First-principles data

Ni3V2 (space group #63), (110) face, film thickness 8.3 Å
functional: r2SCAN
mean distance to the nearest neighbour: 2.364 Å
distance between the film's outermost nuclei: 7.255 Å
shortest distance between two atoms: 2.316 Å

Pd2CoTi3 (space group #123), (101) face, film thickness 10.8 Å
functional: PBEsol
mean distance to the nearest neighbour: 2.551 Å
distance between the film's outermost nuclei: 10.00 Å
shortest distance between two atoms: 2.288 Å

Fe4YbGe2 (space group #136), (100) face, film thickness 7.1 Å
functional: PBEsol
mean distance to the nearest neighbour: 2.356 Å
distance between the film's outermost nuclei: 6.960 Å
shortest distance between two atoms: 2.232 Å

ZnTe (zinc telluride) (space group #166), 2D sheet, layer count 3
functional: HSE06+D3
mean distance to the nearest neighbour: 2.649 Å
height between the outermost atoms: 17.88 Å
mean spacing of the layers: 7.073 Å

BaCaZn (space group P4/nmm), (110) surface, 8.1 Å film
functional: r2SCAN
mean distance to the nearest neighbour: 3.202 Å
distance between the film's outermost nuclei: 6.121 Å
shortest distance between two atoms: 2.979 Å

IrLa2, thin film exposing the (10-10) face, thickness of about 11 Å, with substitution of the outermost La by Ce
functional: PBEsol
mean distance to the nearest neighbour: 2.744 Å
height between the outermost atoms: 8.890 Å
distance from a replaced site to the nearest atom of the rest of the film: 2.638 Å

SrGaSb (space group Pnma), (100) surface, 12.1 Å film
functional: r2SCAN
mean distance to the nearest neighbour: 2.896 Å
distance between the film's outermost nuclei: 11.36 Å
shortest distance between two atoms: 2.611 Å

PtMn3S8 (space group #166), 2D sheet, layer count 2
functional: r2SCAN+rVV10
mean distance to the nearest neighbour: 2.348 Å
height between the outermost atoms: 8.373 Å
mean spacing of the layers: 5.746 Å

Ga2PdPtLa (space group #129), (100) face, film thickness 6.5 Å
functional: r2SCAN
mean distance to the nearest neighbour: 2.613 Å
distance between the film's outermost nuclei: 4.754 Å
shortest distance between two atoms: 2.430 Å

Ti3Sb (space group I4/mcm), (101) surface, 11.6 Å film
functional: r2SCAN
mean distance to the nearest neighbour: 2.696 Å
distance between the film's outermost nuclei: 10.31 Å
shortest distance between two atoms: 2.582 Å

Au5Sc (space group #12), (010) face, film thickness 4.1 Å
functional: PBEsol
mean distance to the nearest neighbour: 2.782 Å
distance between the film's outermost nuclei: 2.262 Å
shortest distance between two atoms: 2.771 Å

Sc6AsS5 (space group #12), (010) face, film thickness 11.0 Å
functional: r2SCAN
mean distance to the nearest neighbour: 2.552 Å
distance between the film's outermost nuclei: 9.444 Å
shortest distance between two atoms: 2.452 Å

Cu4Ni3 (space group #12), (100) face, film thickness 12.3 Å
functional: PBEsol
mean distance to the nearest neighbour: 2.434 Å
distance between the film's outermost nuclei: 11.55 Å
shortest distance between two atoms: 2.385 Å

Au8Ir (space group #139), (110) face, film thickness 12.2 Å
functional: r2SCAN
mean distance to the nearest neighbour: 2.830 Å
distance between the film's outermost nuclei: 10.10 Å
shortest distance between two atoms: 2.810 Å

CuSc2Ge2 (space group #12), (010) face, film thickness 6.0 Å
functional: r2SCAN
mean distance to the nearest neighbour: 2.565 Å
distance between the film's outermost nuclei: 4.603 Å
shortest distance between two atoms: 2.360 Å

MnZr4 (space group #87), (100) face, film thickness 11.7 Å
functional: r2SCAN
mean distance to the nearest neighbour: 2.702 Å
distance between the film's outermost nuclei: 10.74 Å
shortest distance between two atoms: 2.528 Å

Ga2Mg (space group #139), (110) face, film thickness 8.6 Å
functional: r2SCAN
mean distance to the nearest neighbour: 2.822 Å
distance between the film's outermost nuclei: 6.609 Å
shortest distance between two atoms: 2.691 Å

Ga2In3As3Sb2 (space group #44), (010) face, film thickness 8.7 Å
functional: r2SCAN
mean distance to the nearest neighbour: 2.598 Å
distance between the film's outermost nuclei: 7.419 Å
shortest distance between two atoms: 2.434 Å

PdCaBN (space group #129), (100) face, film thickness 5.6 Å
functional: r2SCAN
mean distance to the nearest neighbour: 1.818 Å
distance between the film's outermost nuclei: 3.866 Å
shortest distance between two atoms: 1.326 Å

CuRhYLa, thin film exposing the (110) face, thickness of about 10 Å, with substitution of the outermost La by Sc
functional: PBEsol
mean distance to the nearest neighbour: 2.662 Å
height between the outermost atoms: 7.533 Å
distance from a replaced site to the nearest atom of the rest of the film: 2.542 Å

CoTa (space group #63), (110) face, film thickness 4.2 Å
functional: r2SCAN
mean distance to the nearest neighbour: 2.447 Å
distance between the film's outermost nuclei: 2.531 Å
shortest distance between two atoms: 2.384 Å

Rh4CrTi5 (space group #123), (110) face, film thickness 8.4 Å
functional: r2SCAN
remark: doubtful
mean distance to the nearest neighbour: 2.583 Å
distance between the film's outermost nuclei: 6.829 Å
shortest distance between two atoms: 2.468 Å

Ni5Ir (space group #8), (010) face, film thickness 6.4 Å
functional: PBEsol
mean distance to the nearest neighbour: 2.397 Å
distance between the film's outermost nuclei: 5.036 Å
shortest distance between two atoms: 2.363 Å

PtLu2 (space group #62), (001) face, film thickness 12.7 Å
functional: r2SCAN
mean distance to the nearest neighbour: 2.743 Å
distance between the film's outermost nuclei: 11.38 Å
shortest distance between two atoms: 2.660 Å

CuAl2, thin film exposing the (010) face, ≈8-Å-thick layer, film plane {110} in the underlying cubic frame, outermost Cu exchanged for Co
functional: PBEsol
mean distance to the nearest neighbour: 2.422 Å
height between the outermost atoms: 7.187 Å
distance from a replaced site to the nearest atom of the rest of the film: 2.393 Å

GaAlAsSb (space group Pmm2), (010) surface, 14.6 Å film
functional: HSE06
mean distance to the nearest neighbour: 2.527 Å
distance between the film's outermost nuclei: 13.35 Å
shortest distance between two atoms: 2.425 Å

MoTa8 (space group #139), (101) face, film thickness 12.3 Å
functional: r2SCAN
mean distance to the nearest neighbour: 2.733 Å
distance between the film's outermost nuclei: 11.06 Å
shortest distance between two atoms: 2.629 Å

Ag3O4 (trisilver tetroxide), thin film exposing the (010) face, thickness of about 9 Å, with substitution of the outermost O by S
functional: PBEsol
mean distance to the nearest neighbour: 2.066 Å
height between the outermost atoms: 8.687 Å
distance from a replaced site to the nearest atom of the rest of the film: 2.281 Å

Sc2SbS (space group Pnma), (001) surface, 13.1 Å film
functional: r2SCAN
mean distance to the nearest neighbour: 2.577 Å
distance between the film's outermost nuclei: 12.20 Å
shortest distance between two atoms: 2.372 Å

ZnNi4O5 (space group #12), (100) face, film thickness 4.3 Å
functional: PBEsol
remark: not the ground state
mean distance to the nearest neighbour: 1.814 Å
distance between the film's outermost nuclei: 4.787 Å
shortest distance between two atoms: 1.716 Å

Cu6Pt2Mn (space group #12), (100) face, film thickness 5.3 Å
functional: PBEsol
remark: not the ground state
mean distance to the nearest neighbour: 2.508 Å
distance between the film's outermost nuclei: 4.497 Å
shortest distance between two atoms: 2.485 Å

LaCa, thin film exposing the (110) face, ≈10-Å-thick layer, film plane {100} in the underlying cubic frame, outermost Ca exchanged for Sr
functional: PBEsol
mean distance to the nearest neighbour: 3.558 Å
height between the outermost atoms: 8.774 Å
distance from a replaced site to the nearest atom of the rest of the film: 3.906 Å